DFT results

- amorphous Ga-Zn oxide (Ga:Zn = 1:5), O atom (bonded to 4 Zn; 2.79 Å from the defect) at an O vacancy holding two H (charge 0; as two H on metals; the missing O was bonded to 4 Zn; nearest metals Zn at 1.7 Å, Zn at 1.8 Å, Zn at 2.8 Å, Zn at 2.9 Å and Zn at 3.7 Å): r2SCAN (remark: not checked against measurements; a learned potential made the glass; with the core hole its sign may differ) initial-state ΔBE(O 1s) vs. the O mean in the defect-free film 0.55 eV, initial-state oxygen 1s core-electron binding energy minus that of the same atom without the defect 0.38 eV
- a-InGaZnO4 at a low density of 5.53 g/cm³, O atom (bonded to 1 In and 2 Ga; 3.45 Å from the defect) at an O vacancy (charge +2; the missing O was bonded to 2 In, 1 Ga and 1 Zn; nearest metals Ga at 2.2 Å, In at 2.3 Å, In at 2.6 Å, Zn at 3.7 Å and Zn at 3.7 Å): r2SCAN (remark: not checked against measurements; a learned potential made the glass; includes a lasting rearrangement of the glass; without the cell's charged background, about 0.2 eV higher per unit of positive charge; with the core hole its sign may differ) initial-state ΔBE(O 1s) vs. the O mean in the defect-free film 0.07 eV, initial-state oxygen 1s core-electron binding energy minus that of the same atom without the defect -0.30 eV
- W(110)/a-Al2O3/W(110) stack with 6.2 extra O atoms per nm², model's only O atom bonded to two Al and two W in the amorphous Al2O3 in a stack: PBEsol on r2SCAN geometries (remark: atoms' shifts narrowly missed their lab check; one small model of the interface; the stack has a lower, rebuilt form; the shift's zero is unsure by a few tenths of an eV) initial-state O 1s binding-energy shift (relative to the mean line 3 to 5.5 Å from the metal in the amorphous Al2O3) 0.54 eV
- In-Zn-O in the amorphous phase (In:Zn at. ratio 2:1), O atom (bonded to 4 In; 3.64 Å from the defect) at an O vacancy holding one H (charge +1; as H on metal; the missing O was bonded to 3 In; nearest metals In at 2.0 Å, In at 2.1 Å, In at 2.8 Å, In at 3.3 Å and In at 3.7 Å): r2SCAN (remark: not checked against measurements; a learned potential made the glass; without the cell's charged background, about 0.2 eV higher per unit of positive charge; with the core hole its sign may differ) initial-state ΔBE(O 1s) vs. the O mean in the defect-free film 0.10 eV, initial-state oxygen 1s core-electron binding energy minus that of the same atom without the defect -0.03 eV